AgRuF7 [P21/c] by r²SCAN+rVV10 => formation enthalpy -1.8 eV per atom
Zr2TcIn [Fm-3m, cubic] by r2SCAN => formation enthalpy -0.3 eV per atom
Rb2SnO3 [Cmcm, orthorhombic] by HSE06 => formation enthalpy -1.6 eV per atom
ordered TiGe0.25Si0.75 [P2_1/m, monoclinic] by PBEsol => formation enthalpy -0.8 eV per atom